formula	symmetry	case	theory	remark	result
LiSr$_2$Fe$_2$N$_3$	#15	In dopant on a Fe site (In$_{\mathrm{Fe}}$), 1 out of 8	TASK	-	net spin magnetization integrated over the cell 3 Bohr magnetons; maximum site-projected spin moment 3.296 Bohr magnetons
Ti3In	Fm-3m	neutral N interstitial, 32-atom cell	r²SCAN+rVV10	doubtful	net spin magnetization integrated over the cell 20.78 Bohr magnetons
Cu$_{11}$Sb$_3$	#6	Co dopant on a Cu site (Co$_{\mathrm{Cu}}$) (site 6 of 6), 1 out of 22	HSE06 hybrid DFT	doubtful	net spin magnetization integrated over the cell 2.049 Bohr magnetons
CaAl$_2$O$_4$	#11	Zr dopant on a Ca site (Zr$_{\mathrm{Ca}}$), 1 out of 4	DFT (PBEsol)	-	net spin magnetization integrated over the cell 2 Bohr magnetons; maximum site-projected spin moment 1.066 Bohr magnetons
In$_3$AlAs$_2$Sb$_2$	#1	neutral Sb vacancy (V$_{\mathrm{Sb}}$) (next to 1 Al and 3 In), 32-atom supercell	r²SCAN0	-	net spin magnetization integrated over the cell 1 Bohr magnetons; maximum site-projected spin moment 0.172 Bohr magnetons
AgCuF$_6$	#149	neutral O interstitial defect (O$_{\mathrm{i}}$), 24-atom supercell	DFT (PBEsol)	-	net spin magnetization integrated over the cell 0.074 Bohr magnetons; maximum site-projected spin moment 0.596 Bohr magnetons
LiBeN	#14	Ge dopant on a N site (Ge$_{\mathrm{N}}$), 1 out of 16	r²SCAN+D3(BJ)	-	net spin magnetization integrated over the cell 1 Bohr magnetons; maximum site-projected spin moment 0.180 Bohr magnetons
In$_4$Se$_3$S	#186	As dopant on a S site (As$_{\mathrm{S}}$), 1 out of 6	rVV10	doubtful	net spin magnetization integrated over the cell 0.117 Bohr magnetons; maximum site-projected spin moment 0.030 Bohr magnetons
BaTiO$_3$	#20	Mo dopant on a Ti site (Mo$_{\mathrm{Ti}}$) (site 1 of 2), 1 out of 6	LDA+U	doubtful	net spin magnetization integrated over the cell 0.500 Bohr magnetons; maximum site-projected spin moment 0.298 Bohr magnetons
CaP	#189	Sn dopant on a P site (Sn$_{\mathrm{P}}$) (site 1 of 2), 1 out of 18	optB86b-vdW	doubtful	net spin magnetization integrated over the cell 0.498 Bohr magnetons; maximum site-projected spin moment 0.130 Bohr magnetons
In2S3	R-3c	Na substituting for In, 1 in 12	MGGAC	-	net spin magnetization integrated over the cell 2.016 Bohr magnetons; maximum site-projected spin moment 0.344 Bohr magnetons
CsMg$_4$PAs$_2$	#123	Sn dopant on a P site (Sn$_{\mathrm{P}}$), 1 out of 4	Hartree-Fock	-	net spin magnetization integrated over the cell 1 Bohr magnetons; maximum site-projected spin moment 0.403 Bohr magnetons
CsAgPbF$_6$	#149	neutral F vacancy (V$_{\mathrm{F}}$), 27-atom supercell	r2SCAN meta-GGA	-	net spin magnetization integrated over the cell 1 Bohr magnetons; maximum site-projected spin moment 0.564 Bohr magnetons
HgGa2S2Se2	P1	neutral Ga vacancy (site 1 of 2), 35-atom cell	DFT (PBEsol)	-	net spin magnetization integrated over the cell 1 Bohr magnetons; maximum site-projected spin moment 0.279 Bohr magnetons
ordered inverse spinel Zn$_2$TiO$_4$	-	Cu dopant on a Zn site (Cu$_{\mathrm{Zn}}$) (6-fold site), 1 out of 8	DFT-LDA	-	net spin magnetization integrated over the cell 1 Bohr magnetons; maximum site-projected spin moment 0.542 Bohr magnetons
CaLa$_3$Fe$_4$O$_{12}$	#6	neutral O vacancy (V$_{\mathrm{O}}$) (site 7 of 8), 40-atom supercell	HISS	-	net spin magnetization integrated over the cell 40 Bohr magnetons; maximum site-projected spin moment 4.239 Bohr magnetons
WMo$_4$S$_4$Se$_6$	-	As dopant on a S site (As$_{\mathrm{S}}$) (site 4 of 4) in a sheet, 25% As-doped	r2SCAN meta-GGA	doubtful	net spin magnetization integrated over the cell 0.086 Bohr magnetons; maximum site-projected spin moment 0.022 Bohr magnetons
LiCl$_2$	#2	Mg dopant on a Li site (Mg$_{\mathrm{Li}}$), 1 out of 8	DFT (PBEsol)	-	net spin magnetization integrated over the cell 1 Bohr magnetons; maximum site-projected spin moment 0.401 Bohr magnetons
Hg2Mo2O7	P-1	K substituting for Hg (site 2 of 2), 1 in 8	DFT-LDA	-	net spin magnetization integrated over the cell 1 Bohr magnetons; maximum site-projected spin moment 0.538 Bohr magnetons
Ba3V2O8	R-3m	Cr substituting for V, 1 in 4	PBEsol+U	-	net spin magnetization integrated over the cell 1 Bohr magnetons; maximum site-projected spin moment 1.126 Bohr magnetons
HfZr$_2$SnSe$_8$	#164	Nb dopant on a Hf site (Nb$_{\mathrm{Hf}}$), 1 out of 4	DSH	doubtful	net spin magnetization integrated over the cell 1 Bohr magnetons
SnSi$_7$C$_8$	#42	In dopant on a Si site (In$_{\mathrm{Si}}$) (site 1 of 3), 1 out of 14	DFT (PBEsol)	doubtful	net spin magnetization integrated over the cell 0.158 Bohr magnetons; maximum site-projected spin moment 0.015 Bohr magnetons
Sr$_2$MgPoO$_6$	#12	Bi dopant on a Po site (Bi$_{\mathrm{Po}}$), 1 out of 4	r2SCAN meta-GGA	-	net spin magnetization integrated over the cell 0.933 Bohr magnetons; maximum site-projected spin moment 0.105 Bohr magnetons
CoTeI	-	neutral Te-on-I antisite in a sheet, 36-atom cell	DFT (PBEsol)	doubtful: the moment doesn't fit the electron count, so bands are partly filled on this k-mesh	net spin magnetization integrated over the cell 0.741 Bohr magnetons; maximum site-projected spin moment 0.163 Bohr magnetons